Calculated properties

Compound, Space group, System, Functional, Remark, Hole mass (harmonic mean over directions) [m_e]
barium indium oxide (Ba2In2O5), Ima2, "+1% biaxial strain in the (001) plane, other dimensions held", r2SCAN, doubtful, 0.739